[DFT-r2SCAN] Sr2Pt3ZnSn4 intermetallic (space group P-4m2): atomic volume = 23.3 A^3/atom
[DFT-r2SCAN] ScRh6Al5 (space group Cmmm): L* = 73, CIELAB a* (+ red, − green) = 2, color parameter b* = 1, chroma C* = 2
[r2SCAN+rVV10] Rb4OIBr (space group Cmcm): I quadrupolar coupling magnitude = 58.5 MHz, position of the highest-frequency peak in the iodine NQR spectrum = 17.4 MHz, bromine electric field gradient (V_zz) = -1.77 ×10²¹ V/m², electric field gradient asymmetry η at the bromine nucleus = 0.30, Br quadrupolar coupling magnitude = 13.2 MHz, position of the highest-frequency peak in the bromine NQR spectrum = 6.71 MHz
[DFT-r2SCAN] EuNiIn2 intermetallic (space group Cmcm): In 5s orbital occupancy per atom = 1.1, centre of gravity of the occupied In 5s states with respect to the Fermi energy = -5.85 eV, In 5p orbital occupancy per atom = 2.1, centre of gravity of the occupied In 5p states with respect to the Fermi energy = -2.70 eV
[DFT-r2SCAN] Zr4GaSi (zirconium gallium silicide) (space group I422): atomic volume = 19.9 A^3/atom
[r2SCAN+rVV10] Pt2RhTe6 (space group P-31m): density of states at the Fermi level = 0.17 per eV per atom
[r2SCAN+U+rVV10] Cs4MnSbCl12 (space group P4/mmm): ab-plane effective electron mass = 1.3 mₑ, m_e* along c = 2.9 mₑ
[r2SCAN+U] ZnMnGe2O6 (space group C2/c): elastic stiffness C46 = 9.6 GPa
[DFT-r2SCAN] BaNiZnGa2 intermetallic (space group P4/mmm): spectral reflectance R(λ) at 450 nm = 56 %, spectral reflectance R(λ) at 550 nm = 60 %, spectral reflectance R(λ) at 633 nm = 58 %, spectral reflectance R(λ) at 650 nm = 57 %
[DFT-r2SCAN] Mg5Ni9P7 (magnesium nickel phosphide) (space group P-6): ρλ along the worst axis = 63.8 ×10⁻¹⁶ Ω m²
[r2SCAN+rVV10] KPbBiCl6 (potassium lead bismuth chloride) (space group P-31c): bismuth electric field gradient (V_zz) = 2.63 ×10²¹ V/m², electric field gradient asymmetry η at the bismuth nucleus = 0.00, Bi quadrupolar coupling magnitude = 26.8 MHz, position of the highest-frequency peak in the bismuth NQR spectrum = 4.47 MHz, chlorine electric field gradient (V_zz) = -7.45 ×10²¹ V/m², electric field gradient asymmetry η at the chlorine nucleus = 0.96
[DFT-r2SCAN] Sc4TiN4 (space group I4/m): density of states at the Fermi level = 0.34 per eV per atom
[DFT-r2SCAN] Hf3ZrCo4 (space group R-3m): real relative permittivity (n² − k²) at 633 nm = 9.3, imaginary relative permittivity (2nk) at 633 nm = 15
[DFT-r2SCAN] GdRu4Sn6 intermetallic (space group I-42m): atomic volume = 21.1 A^3/atom
[DFT-r2SCAN] LaPdCu (space group P-6m2): Cu 3d orbital occupancy per atom = 9.7, centre of gravity of the occupied Cu 3d states with respect to the Fermi energy = -2.98 eV
[DFT-r2SCAN] InTa2S6 (space group P-3m1): real relative permittivity (n² − k²) at 633 nm = 8.7, imaginary relative permittivity (2nk) at 633 nm = 8.7